Simulation summary

compound; symmetry; system; theory; result
(0001)-oriented RbSc3Se4 surface; P63/mmc; -; DFT (r2SCAN); work function Φ 2.08 eV
Pr2Er3Se6; C2/m; -; DFT (r2SCAN); electron-phonon resistivity at 300 K 33.8 μΩ·cm
BaSi4O9; P-6c2; -; HSE06, on the structure from r2SCAN, of the electrons alone, at long wavelengths; "HSE06 refractive index 1.643; HSE06-calculated refractive-index anisotropy Δn 0.023"
Gd3GaO6; R-3; temperature: 300; Boltzmann equation in r2SCAN; "average phonon broadening relative to mode frequency at 300 K from the BTE with the r2SCAN functional 2.80 %; relative coherence contribution to the lattice thermal conductivity at 300 K (BTE, r2SCAN) 8.00 %"